* wurtzite aluminum nitride in P63mc, No. 186, Ca(Al)–H(i) center, in its lowest form at each charge: HSE06 (remark: not checked against measurements) lowest principal value of the elastic dipole (positive if it expands the crystal) (charge +1, Fermi level at the valence band top) 16.2 eV, middle principal value of the elastic dipole (positive if it expands the crystal) (charge +1, Fermi level at the valence band top) 16.4 eV, highest principal value of the elastic dipole (positive if it expands the crystal) (charge +1, Fermi level at the valence band top) 21.9 eV
* cubic diamond (carbon), B(C)–C(i) center, in its lowest form at each charge: DD-r²SCAN lowest principal value of the elastic dipole (positive if it expands the crystal) (charge +1, Fermi level at the valence band top) 17.2 eV, middle principal value of the elastic dipole (positive if it expands the crystal) (charge +1, Fermi level at the valence band top) 27.6 eV, highest principal value of the elastic dipole (positive if it expands the crystal) (charge +1, Fermi level at the valence band top) 51.9 eV
* cubic boron arsenide in F-43m, No. 216, C(As)–V(B) center, in its lowest form at each charge: DD-r²SCAN (remark: the spin is unsure; not checked against measurements) lowest principal value of the elastic dipole (positive if it expands the crystal) (charge -1, Fermi level at the valence band top) -16.3 eV, middle principal value of the elastic dipole (positive if it expands the crystal) (charge -1, Fermi level at the valence band top) -16.3 eV, highest principal value of the elastic dipole (positive if it expands the crystal) (charge -1, Fermi level at the valence band top) -0.1 eV
* cubic indium oxide, Hf(In)–O(i) center, in its lowest form at each charge: HSE06 (remark: not checked against measurements) lowest principal value of the elastic dipole (positive if it expands the crystal) (charge -1, Fermi level at the valence band top) 3.3 eV, middle principal value of the elastic dipole (positive if it expands the crystal) (charge -1, Fermi level at the valence band top) 8.4 eV, highest principal value of the elastic dipole (positive if it expands the crystal) (charge -1, Fermi level at the valence band top) 9.3 eV